| formula | symmetry | case | functional | remark | formation energy [eV] |
|---|---|---|---|---|---|
| SiC | Amm2 | neutral C vacancy (next to 2 C), under +3% of biaxial strain in the (001) plane (on the ordered crystal's own axes), 32-atom cell, Si-rich | DFT (PBEsol) | - | 1.89 |
| NbWS4 | P-6m2, hexagonal | neutral S-site vacancy (V(S)) (next to 3 Nb), relative to the pure elements, supercell of 24 atoms | vdW-DF-C09 | doubtful: it includes the strain energy of another functional's geometry | 3.15 |
| TiTaSi4 | Amm2, orthorhombic | neutral Si-site vacancy (V(Si)) (site 4 of 4), relative to the pure elements, supercell of 30 atoms | PET-OMAD-S (machine-learned potential) | - | 1.07 |
| Sr2HfTiO6 | I4/m, tetragonal | neutral O-site vacancy (V(O)) (4-fold site), relative to the pure elements, supercell of 30 atoms | DFT (PBEsol) | - | 6.39 |
| monoclinic hafnia | P21/c, monoclinic | neutral O-site vacancy (V(O)) (4-fold site), Hf-rich limit, 24-atom supercell | MACE-MPA-0 (machine-learned potential) | - | 0.91 |
| Ru3Ga4 | P-1 | neutral Ga vacancy (6-fold site), 35-atom cell, Ga-rich | MACE-MPA-0 (machine-learned potential) | - | 1.89 |
| CuAu-ordered Ga2PAs | - | neutral As on the Ga site (As(Ga)), relative to the pure elements, supercell of 32 atoms | DFT (r2SCAN) | - | 2.65 |
| δ′-niobium mononitride | - | neutral H interstitial (H(i)), N-rich limit, 36-atom supercell | DFT (PBE) | - | 1.22 |